{"formula": "Ni2AsSb", "sg": "P-6m2", "case": "(11-20) surface, 3.8 Å film", "xc": "DFT (PBEsol)", "electronic DOS in a window of about ±0.2 eV centered on the Fermi energy [states/eV per atom]": 0.515}
{"formula": "KCoMnAs2", "sg": "I-4m2", "case": "(100) surface, 3.8 Å film", "xc": "DFT (PBEsol)", "electronic DOS in a window of about ±0.2 eV centered on the Fermi energy [states/eV per atom]": 0.504, "spin polarization P close to the Fermi level [%]": -44.93, "largest local magnetic moment (spin contribution) [Bohr magnetons]": 3.151}